ordered YAgSe<sub>1.5</sub>S<sub>0.5</sub> [No. 8]; GGA-PBEsol; v<sub>L</sub> (polycrystal): 3.697 km/s; polycrystalline transverse sound velocity: 1.923 km/s; θ<sub>D</sub>^el: 222.0 K
As<sub>2</sub>B<sub>3</sub>N [No. 36]; GFN1-xTB (tight binding); v<sub>L</sub> (polycrystal): 9.159 km/s; polycrystalline transverse sound velocity: 5.790 km/s; θ<sub>D</sub>^el: 869.9 K
AgTi<sub>5</sub> [No. 65]; GGA-PBEsol; v<sub>L</sub> (polycrystal): 5.362 km/s; polycrystalline transverse sound velocity: 2.403 km/s; θ<sub>D</sub>^el: 316.3 K
ordered BeZnTe<sub>0.5</sub>Se<sub>1.5</sub> [No. 5]; GGA-PBEsol; v<sub>L</sub> (polycrystal): 4.747 km/s; polycrystalline transverse sound velocity: 2.678 km/s; θ<sub>D</sub>^el: 323.1 K
CsRb3Mg4Bi4 [I4mm]; GGA-PBEsol; v<sub>L</sub> (polycrystal): 2.593 km/s; polycrystalline transverse sound velocity: 1.511 km/s; θ<sub>D</sub>^el: 151.4 K
AuGaZr [No. 216]; PET-OMAD-S (machine-learned potential); v<sub>L</sub> (polycrystal): 4.596 km/s; polycrystalline transverse sound velocity: 2.331 km/s; θ<sub>D</sub>^el: 286.1 K
GaAl2As3 [C2221]; r²SCAN; v<sub>L</sub> (polycrystal): 5.685 km/s; polycrystalline transverse sound velocity: 3.298 km/s; θ<sub>D</sub>^el: 384.0 K
Al<sub>3</sub>Cd<sub>2</sub>La<sub>6</sub>Zn [No. 65]; HSE; v<sub>L</sub> (polycrystal): 3.844 km/s; polycrystalline transverse sound velocity: 2.205 km/s; θ<sub>D</sub>^el: 238.5 K
CHf<sub>3</sub>Mg [No. 221]; PET-MAD-S 1.6 (machine-learned potential); v<sub>L</sub> (polycrystal): 4.780 km/s; polycrystalline transverse sound velocity: 2.876 km/s; θ<sub>D</sub>^el: 358.0 K
ordered Sn<sub>0.5</sub>Ge<sub>0.125</sub>Si<sub>0.375</sub> [No. 8]; PET-OMat-S (machine-learned potential); v<sub>L</sub> (polycrystal): 4.511 km/s; polycrystalline transverse sound velocity: 2.700 km/s; θ<sub>D</sub>^el: 291.3 K
ordered Mg<sub>0.5</sub>Cd<sub>0.5</sub>SiAs<sub>2</sub> [No. 82]; LDA; v<sub>L</sub> (polycrystal): 5.003 km/s; polycrystalline transverse sound velocity: 2.662 km/s; θ<sub>D</sub>^el: 311.9 K
PPd<sub>2</sub> [No. 225]; PET-OMAD-S (machine-learned potential); v<sub>L</sub> (polycrystal): 5.083 km/s; polycrystalline transverse sound velocity: 2.047 km/s; θ<sub>D</sub>^el: 279.9 K